Calculated properties

crystal  space group  system  theory  remark  result
MgPb2SSe2 (010) surface  Imm2, #44  11.8 Å film  WC  -  valence band maximum below the vacuum level 4.26 eV
In5GaP5As  P3m1, #156  carbon at the phosphorus position (site 4 of 5), 1 in 20  DFT-LDA  doubtful  total spin moment per cell 0.484 Bohr magnetons; largest local magnetic moment (spin contribution) 0.032 Bohr magnetons
Sc3UCu8Si8  I4mm, #107  -  PET-OMat-S (machine-learned potential)  -  average volume per atom 15.1 Å³/atom
Ba2BiNbO6  I4/m, #87  neutral niobium on the bismuth site, 40-atom cell  r2SCAN meta-GGA  -  mean outward relaxation of the nearest neighbours around the defect -0.211 Å; largest host-atom relaxation distance 0.323 Å
Y2AgSe (001) surface  Cmcm, #63  4.1 Å film  BLYP  doubtful: it includes the strain energy of another functional's geometry  γ_surf 0.70 J m⁻²
Pt  -  film, in (10-10) orientation,, about 10 Å thick  GGA-PBEsol  -  D(E) averaged from about 0.2 eV below to about 0.2 eV above EF 1.316 states/eV per atom
Sc4C2F (11-20) surface  R-3m, #166  8.2 Å film  BEEF-vdW  doubtful: it includes the strain energy of another functional's geometry  γ_surf 1.64 J m⁻²
Cr3Si4 (110) surface  I4/mmm, #139  8.5 Å film  r2SCAN+rVV10  -  γ_surf 2.19 J m⁻²